Formula, System, Method, Atoms-in-molecules (AIM) charge on C in the ground state [e], "QTAIM charge of C in the presence of the core hole, including the hole's charge [e]", "Screening electrons gained by the adsorbate with the core hole (Bader count, which overstates charge transfer)", Peak-to-peak variation of the initial-state carbon 1s shift among like atoms [eV]
OH-terminated α-quartz SiO2(0001) with 9.7 OH nm⁻² as geminal silanols, "C atom (in a molecule with no bond to the surface; bonded to 3 H and N; one of 2 alike) of intact adsorbed HNMe2, 0.70 nm⁻² coverage", r2SCAN on r2SCAN+rVV10 geometries, 0.38, -0.76, 0.08, 0.11